DFT results

At the HISS level, Y on Zr's site next to interstitial H in HfZrO4 (space group Pc) (net spin 1 μB at charge +1 and 0 μB at charge 0, in a metastable form at charge 0) (remark: the same atoms are lower as another defect; the carrier changes its orbital on the way; the host also self-traps holes; such barriers missed their lab check, and real ones can be far lower) shows a Marcus capture barrier (hole capture at charge 0) of 0.03 eV. At the DFT (r2SCAN) level, Si replacing Ru at the Σ7 (321) symmetric tilt boundary about [-111] in CsCl-type RuAl (solute on the Ru site 1.4 Å away from the interface plane, boundary area of 1.00 nm² per solute atom) (remark: not checked against measurements) shows a segregation energy from a substitutional site in bulk RuAl (negative if bound) of -0.92 eV. At the LC-ωPBE-D3(BJ)/SMD//B3LYP-D4 with no outer waters and a literature proton hydration energy level, the loss of H⁺ and 3 H2O from [Ba(C2H3O2)(H2O)8]⁺ in water to give [Ba(C2H3O2)(OH)(H2O)4] (ligand, in any protonation state: acetate) (remark: the same calculation in ωB97M-V/SMD missed its lab check; the method's mean absolute error on like measurements is 4.1 log units) shows a pKa at 25 °C of 17.2. At the ωB97M-V/SMD//B3LYP-D4 level, the intermediate in the aqueous cleavage of the Si-N bond of Si(CH3)2(NH2)-NHSiH3 (a cluster model of SiCN) by OH⁻ with N(CH3)4⁺ (3 further explicit waters, etchant at 1 mol/L, its parts already together, associative path; at this point: adduct) shows a Si-N Wiberg bond order (bond to the leaving group) of 0.73, an intrinsic atomic orbital charge on the central Si of 1.55 e, an intrinsic atomic orbital charge on the leaving N of -1.16 e and a Si-O Wiberg bond order (new bond) of 0.36. At the ωB97M-V/C-PCM//B3LYP-D4 with no outer waters and a literature proton hydration energy level, the aqueous equilibrium [Sc(C2H5O7P2)(H2O)4] ⇌ [Sc(C2H5O7P2)(OH)(H2O)3]⁻ + H⁺ (ligand, in any protonation state: 1-hydroxyethane-1,1-diphosphonate) (remark: the same calculation in ωB97M-V/SMD missed its lab check) shows a pKa at 25 °C of 2.5. At the DFT (r2SCAN) level, a defect pair of fluorine substituting for oxygen and nitrogen substituting for oxygen in rhombohedral AlLaO3 (charge state 0) (remark: such values missed their lab check) shows an initial-state O 1s binding-energy shift from the perfect crystal (one atom 2.3 Å from the defect's centre) of 0.00 eV, an initial-state O 1s binding-energy shift from the perfect crystal (one atom 2.9 Å from the defect's centre) of 0.01 eV, an initial-state O 1s binding-energy shift from the perfect crystal (one atom 3.0 Å from the defect's centre) of 0.12 eV, an initial-state O 1s binding-energy shift from the perfect crystal (one atom 3.4 Å from the defect's centre) of 0.06 eV, an initial-state O 1s binding-energy shift from the perfect crystal (one atom 3.7 Å from the defect's centre) of 0.07 eV and an initial-state O 1s binding-energy shift from the perfect crystal (one atom 3.9 Å from the defect's centre) of 0.06 eV. According to LAK on r2SCAN geometries, an In atom (bonded to 6 O at 2.08 to 2.41 Å) in amorphous In-Ga oxide (In:Ga = 2:1) (defect-free, quenched sample 3) (remark: such values missed their lab check, which had only other elements; a learned potential made the glass) has a quadrupole coupling C_Q of ¹¹⁵In of 310 MHz. According to PBEsol+SOC + Landauer transport, the Σ83 (119)[1-10] symmetric tilt grain boundary in rock-salt HfN (remark: the same calculation in r2SCAN missed its lab check on pure metals' clean boundaries; may depend on the cell's size) has a specific resistance of 1.64 fΩ m², a mean electron reflection probability of 63.2 % and a Landauer conductance per area of 0.3852 ×10¹⁵ S/m². According to HSE06//r2SCAN+rVV10, the reaction O(surface) + 2 HF(g) → 2 F(surface) + H2O(g) on rearranged form of amorphous Al2O3 with F, after replacing 5.4 O per nm² by 2 F each (1.11 nm² cell) (remark: not checked against measurements; a rebuilt layer, which a real surface needn't reach; one patch of a glass that a learned potential made) has a mean reaction energy (from 3.6 per nm² up to this coverage) of -1.57 eV. According to PBEsol on r2SCAN geometries, an added Y atom in a-TiB2 (relaxed from the largest voids, site-averaged) (remark: the same calculation in r2SCAN missed its lab check; a learned potential made the glass; the glass settled further at some sites; single hops understate the barrier to diffusion) has a barrier of the easiest single hop of 4.28 eV and a solution energy at the easiest hop's saddle (against bulk Y) of 2.55 eV. According to r2SCAN+rVV10, EtSH adsorbed on hydroxylated tetragonal SrTiO3(001), SrO-ended, with 3.3 OH that bridge two Sr and 3.3 lattice OH per nm² (molecular adsorption, coverage 0.83 nm⁻²) (remark: the real surface's reconstruction is left out; the surface is metastable, as it has a lower form; at best metastable, as a reacted form is lower in r2SCAN+rVV10) has a deformation energy of the surface of 0.11 eV, a deformation energy of the adsorbate of 0.04 eV, an interaction energy of the deformed adsorbate and surface of -0.97 eV and a nonlocal dispersion term of the adsorption energy of -0.28 eV. According to HSE06 on r2SCAN geometries, an added Co atom in a-As2Se3 (charge state +2, EF at midgap, averaged over the lowest-energy site of each cell) (remark: not checked against measurements; a learned potential made the glass; the guest binds to a flaw of the glass in some cells) has a solution energy (against a free Co atom) of -3.14 eV. According to HSE06 on r2SCAN+rVV10 geometries, Hf0.5Zr0.5O2 (polar orthorhombic Pca2₁) doped with Gd on 6.25% of the cation sublattice and charge-balanced by vacancies on 1.56% of O sites (on a (001) polar-phase template at +2% epitaxial strain, in its own energetically favored orientation, one Hf15Zr15Gd2O63 quasirandom configuration) (remark: not checked against measurements; 4f levels left out) has a computed band gap (counting any defect levels) of 4.9 eV. According to RPBE//rev-vdW-DF2, SiH3CH3* splitting into CH3* and SiH3* on the (112) facet of tetragonal MoSi2, Si-terminated, with 16.9 F per nm² preadsorbed (lateral cell area: 1.24 nm²) (remark: the surface itself rearranges; the layer has a lower arrangement that the search missed; the layer rearranges into a higher form than its reference, and a lower one may exist; may include a further rebuilding of the surface; the reactant is unbound in this method, so this means little) has an activation barrier from the adsorbed reactant of 4.45 eV. According to r2SCAN+rVV10, the etch step (*C)3CH + Cl(g) → (*C)3C• + HCl(g) (Cl• taking H) on hydrogen-terminated diamond(111), one H atom per top C (A = 0.88 nm² per surface cell) (remark: not checked against measurements; the gas has taken charge in one state, which semilocal DFT tends to put too low; without the halogen atom's spin-orbit coupling) has an adsorption energy before reaction (negative if bound) of -1.23 eV. At the HSE06 ΔSCF on HSE06+D3(BJ) geometries level, an O atom (bonded to 4 Hf at 2.07 to 2.44 Å; 5.1 Å from the defect's centre; 3.0 Å into the amorphous HfO2 from the interface) at an O vacancy (charge 0; 6.4 Å into the amorphous HfO2 from the interface) in a stack of single-layer WSe2 with an amorphous HfO2 overlayer (remark: atoms' shifts narrowly missed their lab check; one small model of the interface) shows a core-level O 1s binding-energy shift (relative to the same atom without the defect) of -0.04 eV. At the DFT (r2SCAN) level, an O atom (bonded to 1 Ga and 3 Zn; to 1 Ga and 2 Zn without the defect; 2.39 Å from the defect) at an O vacancy (charge +2; the missing O was bonded to 1 Ga and 3 Zn; nearest metals Ga at 1.8 Å, Zn at 2.2 Å, Zn at 2.3 Å, Zn at 2.3 Å and Zn at 3.1 Å) in amorphous GaZnO_x (Ga/Zn = 1/2) (remark: not checked against measurements; a learned potential made the glass; without the cell's charged background, about 0.2 eV higher per unit of positive charge; with the core hole its sign may differ) shows an initial-state O 1s binding-energy shift (relative to its element's mean in the defect-free film) of 0.28 eV and an initial-state O 1s binding-energy shift (relative to the same atom without the defect) of 0.89 eV. At the DFT (r2SCAN) level, an interstitial hydrogen atom in romarchite (OSn) (charge state +1, C1 symmetry, close to Cs) (remark: the structure may be metastable in r2SCAN) shows a bond length H-O (at the defect) of 0.987 Å and a net spin moment of 0 μB. According to PBEsol at r2SCAN's lattice, a defect pair of a gallium-site vacancy and an interstitial hydrogen atom in CuAu-I ordered In0.5Ga0.5As (space group P-4m2) (In and Ga in alternate (001) planes (the real alloy is mostly random), charge -2, Cs symmetry, local vibrational mode: the highest of 3, mainly a stretch of As-H) has a harmonic wavenumber (64-site cell, one k-point) of 2057 cm-1. According to RPBE on r2SCAN geometries, an extra V atom in amorphous Ru70Ta30 (relaxed from the largest voids, mean over sites) (remark: not checked against measurements; a learned potential made the glass) has a solution energy (against bulk V) of -0.41 eV. At the r2SCAN with a full core hole level, an O atom (neighbours Ga at 1.79 Å (which has 4 O), In at 2.15 Å (6 O), In at 2.16 Å (6 O); 3.67 Å from the defect) at an O vacancy (charge 0; the missing O was bonded to 1 In and 2 Zn; nearest metals In at 1.2 Å, Zn at 2.3 Å, Zn at 2.4 Å, In at 3.0 Å and Zn at 3.1 Å) in amorphous mixed oxide of indium, gallium and zinc in the atomic proportions 2:1:3 (1 eV smearing, energy calibration from the experimental ZnO peak position) (remark: not checked against measurements; a learned potential made the glass; includes a lasting rearrangement of the glass) shows a peak cross-section of the O K-edge absorption (1st of 3 peaks) of 0.98 Mb, a peak cross-section of the O K-edge absorption (2nd of 3 peaks) of 0.77 Mb and a peak cross-section of the O K-edge absorption (3rd of 3 peaks) of 0.81 Mb. According to transition-state theory on PBEsol with r2SCAN+rVV10's prefactor, one adsorbed Si atom on the bare (110) surface of InP (remark: the same calculation in r2SCAN+rVV10 missed its lab check on barriers; the adatom is metastable, as it's lower once it enters or rearranges the surface) has a rate per path of hopping in the second easiest direction (25 °C) of 0.18 s⁻¹, a rate per path of hopping in the second easiest direction (100 °C) of 99 s⁻¹, a rate per path of hopping in the second easiest direction (250 °C) of 130000 s⁻¹ and a rate per path of hopping in the second easiest direction (400 °C) of 7.2e+06 s⁻¹. According to DFT-PBEsol, the band of the Si-C stretch of CH3 bonded to Si (mixed with the wag of SiH2 bonded to C and Ge; one mode per cell) at the reacting site after the step SiH3CH3(g) → SiH2CH3* + H* (at two bonded surface atoms (bare Ge and bare Ge)) on otherwise H-saturated Si(110) surface (A_cell = 1.3 nm²) (remark: the product may have lower forms) has a mean length of the stretching bonds of 1.876 Å. According to LAK on r2SCAN geometries, an In atom (bonded to 5 O; 2.50 Å from the defect) at interstitial H (charge -1; as a hydroxyl; nearest metals Ga at 2.3 Å, In at 2.5 Å, In at 2.5 Å, In at 2.8 Å and Ga at 3.1 Å) in amorphous InGaO_x (In/Ga = 1/2) (remark: such values missed their lab check, which had only other elements; a learned potential made the glass; metals trap two of the electrons, and in HSE06 such forms are almost never as stable as charge +1; includes a lasting rearrangement of the glass) has a quadrupole coupling C_Q of ¹¹⁵In of 212 MHz.